Simulation summary

When gaseous InCl2(iPr-amd) (name: dichloro(N,N'-diisopropylacetamidinato)indium) is calculated with ωB97X-D3(BJ), the distance from central In to ligand Cl is 2.320 Å, the distance from central In to ligand N is 2.152 Å, the Cl–In–Cl angle is 116 deg, the smallest Cl–In–N valence angle is 116 deg, the widest angle at indium between In–Cl and In–N bonds is 118 deg and the N–In–N angle is 62 deg.